CdSn2As2 in R-3m by r²SCAN+rVV10 -> ρ 6.84 g/cc, E_compound − E_competing phases 40 meV atom⁻¹, E_coh 2.96 eV per atom, density of states at the Fermi energy 0.26 per eV per atom
Mn2ZrF8·6H2O in C2/c by r²SCAN+U+rVV10 -> ρ 2.93 g/cc, E_compound − E_competing phases -7 meV atom⁻¹
TbFeAl4 in Pmma by r²SCAN -> ρ 5.21 g/cc, E_compound − E_competing phases 41 meV atom⁻¹, density of states at the Fermi energy 0.38 per eV per atom
ScNbN2 in R-3m by r²SCAN -> ρ 6.32 g/cc, E_compound − E_competing phases 139 meV atom⁻¹, E_coh 6.74 eV per atom, density of states at the Fermi energy 0.36 per eV per atom
defect chalcopyrite ZnGa2Te4 in I-4 by r²SCAN+rVV10 -> ρ 5.64 g/cc, E_compound − E_competing phases -17 meV atom⁻¹, E_coh 2.98 eV per atom; vs expt.: density = 5.67 g/cm³ (defect chalcopyrite, structure type marked uncertain)
Li8La4TiNb7O28 in Cm by r²SCAN -> ρ 5.14 g/cc, E_compound − E_competing phases 32 meV atom⁻¹, E_coh 6.31 eV per atom, density of states at the Fermi energy 0.09 per eV per atom
Cu2CoSiO5 in C2/c by r²SCAN+U -> ρ 5.07 g/cc, E_compound − E_competing phases 207 meV atom⁻¹
Ba2CeMnO5 in P21/c by r²SCAN+U -> ρ 5.79 g/cc, E_compound − E_competing phases 22 meV atom⁻¹